Simulation summary

Al2GaIn3N6 (space group P31m) was studied in AM05 (remark: doubtful: it includes the strain energy of another functional's geometry), where its ΔE_mix vs. P3m1 InGaN2 and P3m1 InAlN2 equals -1.337 meV/atom.

Within DFT-PBE, In3AlGa2N6 (space group P31m) (remark: doubtful: it includes the strain energy of another functional's geometry) is found to have a ΔE_mix vs. P3m1 InGaN2 and P3m1 InAlN2 of -1.020 meV/atom.

Within DFT-PBEsol, AlGaIn2N4 (space group P3m1) (remark: doubtful: the cell and its end members may not have kept one structure) is found to have a ΔE_mix vs. P3m1 InGaN2 and P3m1 InAlN2 of 1.453 meV/atom.